Simulation summary

According to scalar-relativistic r2SCAN, an isolated neutral As–Nb atom pair (interaction energy as a fraction of the bare internuclear repulsion, lowest state identified) (remark: not checked against measurements) has a screening function of the repulsive pair potential at 1.3 Å of 0.00288, a screening function of the repulsive pair potential at 1.4 Å of 0.00195, a screening function of the repulsive pair potential at 1.5 Å of 0.00128, a screening function of the repulsive pair potential at 1.6 Å of 0.000785, a screening function of the repulsive pair potential at 1.8 Å of 0.000101 and a screening function of the repulsive pair potential at 2 Å of -0.000234.

At the r2SCAN+rVV10 level, a single Ir adatom at an A-type step on Ir(111) with 50% Sn in the edge row, at every other site (remark: the adatom is metastable, as it's lower once it enters or rearranges the surface; the added element's arrangement is assumed) shows a distance to the nearest Ir atom at the step's foot of 2.52 Å, a Bader charge at the step's foot of -0.20 e and a Hirshfeld local magnetic moment magnitude at the bottom of the step of 0.00 μ_B.

According to r2SCAN-D4/SMD//B3LYP-D4 with no outer waters, the aqueous conversion of [Hf(C2H5NO2)(OH)4(H2O)] (distorted octahedral, singlet, ligand bound by 1 carboxyl O, protonated at amine N) to [Hf(C2H4NO2)(OH)3(H2O)] (octahedral, singlet, ligand bound by 1 amine N and 1 carboxyl O) (balanced by liquid water; ligand, in any protonation state: glycinate) (remark: not checked against measurements) has a standard Gibbs energy difference (products − reactants) at 25 °C of -11.6 kJ/mol.

At the r2SCAN level, single hydrogen atom at an oxygen vacancy site in a-InGaZnO4 (charge 0, H coordinated by Zn at 1.72 Å and In at 1.99 Å, nearest-neighbour O of H at 2.60 Å) (remark: a learned potential made the glass) shows a QTAIM charge of H of -0.43 e.